Simulation summary

According to SOGGA11, the neutral Zr vacancy in Ti2ZrN3 [P-3m1] (48-atom cell) has a DOS within ~0.4 eV of E_F of 0.371 states/eV per atom.
According to PBEsol, the (110) surface of YCrO4 [I41/amd] (5.0 Å film) has a DOS within ~0.2 eV of E_F of 0.559 states/eV per atom, a DOS spin polarization near E_F of 99.97 % and a largest on-site spin moment of 0.886 μB.
At the r2SCAN+rVV10 level, a neutral interstitial H atom in Ga5Mn6 [P63/mmc] (44-atom cell) shows a DOS within ~0.4 eV of E_F of 0.570 states/eV per atom, a DOS spin polarization near E_F of -42.56 %, a net spin magnetic moment per cell of 81.64 μB and a largest on-site spin moment of 3.649 μB.
At the r2SCAN level, AuMoV2 [P4/mmm] shows a computed E_gap of 0.00 eV.